First-principles data

Formula; Space group; Case; Method; Phonon thermal conductivity in the direction of highest conductivity at 300 K from HSE06 Boltzmann transport calculations [W m⁻¹ K⁻¹]; Mean lattice contribution to the thermal conductivity at 300 K with all elements monoisotopic (Boltzmann equation, HSE06) [W m⁻¹ K⁻¹]; τ_4ph⁻¹/τ_tot⁻¹ for heat-carrying phonons at T = 300 K (HSE06, Boltzmann equation) [%]; Λ at κ_cum/κ_L = 0.5 (HSE06 phonon BTE, 300 K) [nm]; κ_ph(300 K) along a from HSE06 Boltzmann transport calculations [W m⁻¹ K⁻¹]; κ_ph,b (300 K, HSE06 BTE) [W m⁻¹ K⁻¹]
MgBeS2; I-42d; temperature: 300; HSE06; 26.06; 25.51; 5.7; 102.0; 26.06; 26.06